Simulation summary

crystal  system  theory  remark  result
*TaNBr$_{2}$ + *H → *TaNBr + *HBr step over N-terminated ε-phase TaN(10$\bar{1}$1)  -  RPBE//rev-vdW-DF2  this method puts whole depositions too far uphill  reaction energy with each species adsorbed separately 2.51 eV
rock salt Zn0.67Mg0.33O with uncompensated vacancies on 6.25% of the O sites  zero pressure, one Zn$_{32}$Mg$_{16}$O$_{45}$ SQS  PBEsol  not checked against measurements  lattice constant a 4.238 angstrom
gaseous MoCpMe2  name: (cyclopentadienyl)dimethylmolybdenum  binary-encounter-Bethe (BEB) theory on Hartree-Fock orbitals with an ωB97M-V threshold  not checked against measurements; Hartree-Fock's electronic state may differ from DFT's; a ground state's spin is unsure  50 eV total electron ionisation (EI) cross-section 21.0 Å²; 70 eV total electron ionisation (EI) cross-section 22.0 Å²; 100 eV total electron ionisation (EI) cross-section 21.3 Å²; 200 eV total electron ionisation (EI) cross-section 16.8 Å²; 500 eV total electron ionisation (EI) cross-section 9.84 Å²; 1000 eV total electron ionisation (EI) cross-section 5.96 Å²
HfO$_{2}$($\bar{1}$11) (monoclinic, hydroxylated, 2.3 terminal OH nm⁻² + 2.3 bridging OH nm⁻²)  Cl atom (in Cl3MoO; bonded to Mo, and to Hf of the surface; Cl-Mo 2.47 Å, Cl-surface Hf 2.70 Å; one of 2 alike) of the adsorbed product of the step O-H* + MoOCl4 → O-MoOCl3* + HCl, at a coverage of 0.76/nm²  HSE06 ΔSCF on r²SCAN+rVV10 geometries  not checked against measurements; the product may have lower forms  chemical shift ΔE$_{b}$ of the chlorine 2p3/2 binding energy relative to chlorine bonded to molybdenum in MoOCl$_{4}$ vapour -1.81 eV
the aqueous reaction H2O + GeCl(OH)2(OGeH3) → GeH3(OH) + GeCl(OH)3  undissociated molecules at 1 mol/L in pure water, no explicit solvent  ωB97M-V/C-PCM//B3LYP-D4  checked against only a few measurements  reaction Gibbs energy Δ$_{r}$G at 25 °C 0.4 kJ/mol
NiAl(110) with 9.7 F per nm² on its terrace  etch step *AlF2 + *F → AlF3(g) (the Al is an adatom, and takes F from the terrace), 0.92 nm² cell  rev-vdW-DF2//r²SCAN+rVV10  not checked against measurements; other bonds change too  energy change of reaction through to fully separated products 0.60 eV; energy of reaction to the adsorbed products, desorption energy not included -1.27 eV; desorption energy of the volatile product 1.88 eV; product desorption energy, starting from its lowest-energy adsorption mode found 1.63 eV
amorphous InGaZnO4 of low density (4.75 g/cm³)  H atom (of a hydroxyl; nearest O at 0.982 and 1.80 Å; its O has Ga at 1.96 Å (which has 4 O), In at 2.20 Å (6 O), In at 2.49 Å (6 O)) at interstitial H (charge +1; as a hydroxyl; nearest metals Zn at 2.4 Å, Ga at 2.5 Å, Ga at 2.6 Å, In at 2.8 Å and In at 3.0 Å)  HSE06 on r²SCAN geometries  such values missed their lab check, which had only other elements; a learned potential made the glass; includes a lasting rearrangement of the glass  ²H C_Q 0.237 MHz; EFG tensor asymmetry 0.07
a-In–Ga–Zn–O with cation ratio In:Ga:Zn = 2:1:1  O atom (bonded to 4 In; 2.96 Å from the defect) at interstitial H (charge +1; as a hydroxyl; nearest metals Zn at 2.3 Å, In at 2.6 Å, In at 2.7 Å, In at 2.9 Å and In at 2.9 Å)  r²SCAN  not checked against measurements; a learned potential made the glass; without the cell's charged background, about 0.2 eV higher per unit of positive charge; with the core hole its sign may differ  O 1s XPS binding energy shift (initial-state approximation) referenced to the mean of all O sites in the defect-free film 0.15 eV; change in the atom's initial-state O 1s binding energy on introducing the defect 0.08 eV